{"formula": "CaCo2Zn3", "sg": "P6/mmm", "case": "double counting: fixed, kelvin: 600", "xc": "PBEsol+DMFT at 600 K with a fixed double counting, paramagnetic", "paramagnet's gap by DMFT [eV]": 0.0, "mass enhancement by DMFT": 2.2, "electronic heat capacity coefficient γ by DMFT, per formula unit [mJ/(mol K²)]": 49.0, "paramagnet's largest lasting local moment along one axis by DMFT [μB]": 0.5, "largest instantaneous local moment along one axis by DMFT [μB]": 1.38}
{"formula": "Te7Br2", "sg": "C2/m", "xc": "rev-vdW-DF2", "formation energy [eV per atom]": -0.06}
{"formula": "Sc2MgO4", "sg": "Cmcm", "xc": "r2SCAN", "calculated band gap [eV]": 3.43}
{"formula": "NiICl", "sg": "R3m", "xc": "r2SCAN+rVV10", "volume [Å³ per atom]": 24.4}
{"formula": "Li2MnF4", "sg": "Fd-3m", "xc": "r2SCAN+U", "volume [Å³ per atom]": 10.7}
{"formula": "ZnBe3ReN5", "sg": "Cc", "xc": "G0W0 from r2SCAN", "least direct gap by G0W0 from r2SCAN [eV]": 2.86, "excess of the least direct gap over the band gap by G0W0 from r2SCAN [eV]": 0.07}
{"formula": "Cu2BaTe2", "sg": "Pnma", "xc": "r2SCAN", "density [g/cm³]": 6.67, "energy above competing phases [meV/atom]": 28, "cohesive energy [eV/atom]": 3.74}
{"formula": "Al2KPS6", "sg": "I422", "xc": "r2SCAN", "calculated band gap [eV]": 3.23}
{"formula": "ZnPt3Ti3Sb2", "sg": "P3m1", "xc": "r2SCAN", "density [g/cm³]": 9.98, "cohesive energy [eV/atom]": 5.00}
{"formula": "Ga3VZr2", "sg": "P63/mmc", "xc": "r2SCAN", "formation energy [eV per atom]": -0.56}
{"formula": "WFeBaRaO6", "sg": "I-4m2", "xc": "r2SCAN", "volume [Å³ per atom]": 13.8}
{"formula": "Y3Rh8B8", "sg": "C222", "xc": "PBE", "calculated band gap [eV]": 0.00}
{"formula": "Rb2KScB2O6", "sg": "P-3m1", "xc": "HSE06", "calculated least direct gap [eV]": 4.94}
{"formula": "MnCs2Te2", "sg": "Ibam", "xc": "r2SCAN+rVV10", "formation energy [eV per atom]": -1.12}
{"formula": "AlRu2Pa", "sg": "Fm-3m", "xc": "r2SCAN", "shear modulus [GPa]": 39, "Young's modulus [GPa]": 110}
{"formula": "InCdS2Cl", "sg": "P3m1", "xc": "vdW-DF-cx", "density [g/cm³]": 4.77}